Simulation summary

Within r²SCAN+rVV10, Cs2NbSe2S [No. 12] is found to have a formation energy of -1.4 eV/atom.

Ba3CoScO6 [No. 167] was studied in r²SCAN+U, where its formation energy equals -2.8 eV/atom.

Within r²SCAN+rVV10, Ca2AsP [No. 160] is found to have a formation energy of -1.2 eV/atom.

Within r2SCAN meta-GGA, Y5MgRu4 [P4/mmm] is found to have a formation energy of -0.3 eV/atom.

Within r²SCAN+rVV10, Sr3In2Bi3 [Cmcm] is found to have a formation energy of -0.7 eV/atom.

ClF [No. 14] was studied in r²SCAN+rVV10, where its formation energy equals -0.5 eV/atom.

Within r2SCAN meta-GGA, CuAlTeO6 [No. 102] is found to have a formation energy of -1.6 eV/atom.

Within r2SCAN meta-GGA, Na4Pd3O8 [No. 166] is found to have a formation energy of -1.1 eV/atom.

Li3CuP3 [C2/m] was studied in r2SCAN meta-GGA, where its formation energy equals -0.6 eV/atom.

Within r2SCAN meta-GGA, ScRe2O6 [No. 14] is found to have a formation energy of -2.3 eV/atom.

Within r2SCAN meta-GGA, Y2ScMgC [P4/mmm] is found to have a formation energy of -0.3 eV/atom.

Ba3P2S8 [No. 166] was studied in r²SCAN+rVV10, where its formation energy equals -1.5 eV/atom.

Within r2SCAN meta-GGA, La2Pt4InSi3 [P-4m2] is found to have a formation energy of -1.1 eV/atom.

Mn5GeB2 [No. 140] was studied in r2SCAN meta-GGA, where its formation energy equals -0.3 eV/atom.

Within r2SCAN meta-GGA, Li2CuPtO4 [No. 10] is found to have a formation energy of -1.3 eV/atom.

K3PmY2Te6 [No. 12] was studied in r²SCAN+rVV10, where its formation energy equals -1.7 eV/atom.

K3CoCl5 [No. 140] was studied in r²SCAN+U+rVV10, where its formation energy equals -1.9 eV/atom.

La2CuAu [P21/m] was studied in r2SCAN meta-GGA, where its formation energy equals -0.5 eV/atom.

Within r2SCAN meta-GGA, Y3Zn9Al2 [No. 71] is found to have a formation energy of -0.4 eV/atom.

CaFe6Al6 [No. 71] was studied in r2SCAN meta-GGA, where its formation energy equals -0.2 eV/atom.

Within r2SCAN meta-GGA, SrRuAgP [No. 129] is found to have a formation energy of -0.7 eV/atom.

Within r²SCAN+rVV10, Ba6Sb2AsTe [No. 14] is found to have a formation energy of -1.3 eV/atom.

Within r2SCAN meta-GGA, Pd2AuZn [I4/mmm] is found to have a formation energy of -0.4 eV/atom.

Within r2SCAN meta-GGA, AgRhF4 [P21/c] is found to have a formation energy of -1.6 eV/atom.

Within r2SCAN meta-GGA, BaPt5Ge2 [No. 71] is found to have a formation energy of -0.6 eV/atom.

Within r2SCAN meta-GGA, VMo2Si6 [No. 21] is found to have a formation energy of -0.4 eV/atom.

Sr6Bi2PS [No. 14] was studied in r²SCAN+rVV10, where its formation energy equals -1.3 eV/atom.

Within r2SCAN meta-GGA, CsHfON [Pca21] is found to have a formation energy of -2.1 eV/atom.

Within r2SCAN meta-GGA, Er3CuGeS7 [P63] is found to have a formation energy of -1.7 eV/atom.

Within r2SCAN meta-GGA, Ca7Ag3N2 [No. 65] is found to have a formation energy of -0.6 eV/atom.

Within r2SCAN meta-GGA, Tb3SbO7 [No. 63] is found to have a formation energy of -3.3 eV/atom.

Within r2SCAN meta-GGA, HfTiPd6 [No. 123] is found to have a formation energy of -0.8 eV/atom.